Within LDA, hexagonal Li-Au-Ag-Sn compound Li2AuAgSn2 (P-6m2, #187) ((0001)-plane biaxial strain: -1%) is found to have a computed VBM–CBM gap of 0.00 eV. Within PBE0, Hf2TiO6 (Immm) (on the lattice of Hf2ZrO6) is found to have a computed VBM–CBM gap of 3.82 eV. Within PBE0@PBE, trigonal K3 Na1 O8 S2 (P-3m1, #164) is found to have a computed VBM–CBM gap of 8.22 eV. Within PBEsol, tetragonal potassium lanthanum zirconium oxide KLaZr2O6 (P4/mmm, #123) (at p = 5 GPa) is found to have a computed VBM–CBM gap of 3.05 eV. Within r²SCAN, orthorhombic S1 Sb2 (Cmce, #64) (at p = 6 GPa) is found to have a computed VBM–CBM gap of 0.00 eV. Within HSE06@PBE, tetragonal C2 Hf1 O8 Zr1 (I-4m2, #119) is found to have a computed VBM–CBM gap of 6.49 eV. Within r²SCAN, GeAs2S2Te2 (Imm2) (on the lattice of GeSb2S2Te2) is found to have a computed VBM–CBM gap of 0.00 eV. Within BLYP, NbSn3S8 (R-3m) is found to have a computed VBM–CBM gap of 0.00 eV. Within WC, tetragonal magnesium zinc oxide Mg3ZnO4 (P4/mmm, #123) (at p = 5 GPa) is found to have a computed VBM–CBM gap of 2.76 eV. Within HSE06@PBE, a two-dimensional (2D) nanosheet of In4 S2 Se1 Te1 (in-plane uniaxial ε = -2%, ⊥ shortest lattice translation) is found to have a computed VBM–CBM gap of 2.21 eV. tetragonal O5 Si1 W1 (I4mm, #107) was studied in HSE06@PBE, where its computed VBM–CBM gap equals 3.58 eV. tetragonal C1 O2 Ti2 (I-4m2, #119) was studied in B3LYP, where its computed VBM–CBM gap equals 2.47 eV. Within PBEsol, monoclinic scandium indium aluminum nitride Sc3In2Al3N8 (Cm, #8) (ordered, space group Cm, 50% unlike pairs) is found to have a computed VBM–CBM gap of 1.17 eV. chalcopyrite AgGaTe2 was studied in HSE06@PBE, where its computed VBM–CBM gap equals 1.07 eV. As measured, it has a band gap of 1.32 eV (chalcopyrite, 298 K, direct). Within WC, trigonal lutetium indium gallium oxide LuInGa2O6 (P-3m1, #164) ((0001)-plane biaxial strain: -1%) is found to have a computed VBM–CBM gap of 1.76 eV. B5AlN6 (R3) (+2% uniaxial strain along [0001]) was studied in PBEsol, where its computed VBM–CBM gap equals 5.09 eV. Within HSE06@PBE, orthorhombic Cl1 H1 Li2 O1 (Pnma, #62) is found to have a computed VBM–CBM gap of 6.97 eV. Within LDA (VWN), rhombohedral hafnium tungsten carbide Hf4WC5 (R-3m, #166) is found to have a computed VBM–CBM gap of 0.00 eV. Within GW (G₀W₀@PBE), tetragonal strontium oxide SrO (P4/nmm, #129) is found to have a computed VBM–CBM gap of 4.61 eV. Experimentally, SrO (Fm-3m) has a band gap of 5.7 eV. Within PBEsol, trigonal O8 Si2 Ti1 Zr1 (P321, #150) (ordered, space group P321, 100% unlike pairs) is found to have a computed VBM–CBM gap of 4.12 eV. Within GW (G₀W₀@LDA), BaTiO3 (Pm-3m) (on the lattice of SrTiO3) is found to have a computed VBM–CBM gap of 3.23 eV. In experiments on unstrained BaTiO3 (Pm-3m), the band gap is 3.41 eV (thermal gap from high-temperature equilibrium conductivity (above 600 C), conductivity minimum vs PO2). Within rev-vdW-DF2, cubic lead titanium oxide PbTiO3 (Pm-3m, #221) (at p = 5 GPa) is found to have a computed VBM–CBM gap of 1.57 eV. Within PBE0, rhombohedral indium phosphide InP (R-3m, #166) is found to have a computed VBM–CBM gap of 1.91 eV. As measured, InP (phase not stated) has a band gap of 1.35 eV (direct, unstrained). Within RPBE, orthorhombic zirconium vanadium ruthenium silicide Zr2VRu3Si3 (Amm2, #38) is found to have a computed VBM–CBM gap of 0.00 eV.